Ag$_2$AuPd [Pmm2, No. 25], under biaxial strain of -1% in the (001) plane / DFT-PBEsol / longest Au–neighbour distance in the first coordination sphere 2.840 Å / ε$_{zz}$ (z normal to the (001) plane) 1.052 %
Au4Pb2P3Sb [Cm], -2% uniaxial strain along [100] / DFT-PBEsol / longest Au–neighbour distance in the first coordination sphere 2.889 Å / mean lateral strain ε$_{lat}$ 0.730 %